Calculated properties

Q: What does r2SCAN meta-GGA give for substitutional platinum on the iridium site (Pt_Ir) (next to 10 Ir and 2 Rh) in Ir₇Rh in Fm3̄m (1 of 28 replaced)?
A: The average DOS within approximately ±0.4 eV of the Fermi level is 0.957 states/eV per atom.

Q: What does optB86b-vdW+SOC give for BaFe2Al9 in P6/mmm?
A: The average DOS within approximately ±0.4 eV of the Fermi level is 0.594 states/eV per atom.

Task: estimate the r2SCAN meta-GGA result for a neutral Ag-on-Sb antisite in Au2AgInSb in P3m1 (30-atom cell).
Answer: average DOS within approximately ±0.4 eV of the Fermi level 0.330 states/eV per atom

Task: estimate the HSE06 hybrid DFT result for Sc₃Te₄ in Cmmm.
Answer: average DOS within approximately ±0.4 eV of the Fermi level 0.317 states/eV per atom